{"compound": "Mn substituting for Ti at the coincidence interface of C54 TiSi2(001) with two sheets of graphene", "system": "one solute atom per 0.59 nm², matched at 1:4 surface cells, rotated by 0.1°, graphene strained by -2.8% and -3.4%, with a the shortest axis and c the longest", "method": "r²SCAN+rVV10", "remark": "not checked against measurements; an idealized interface, with no sites tried inside the graphene; the fracture surfaces are metastable", "free-surface segregation energy from a substitutional site in bulk TiSi2 (negative if bound), solute on the TiSi2 fracture surface [eV]": -1.03}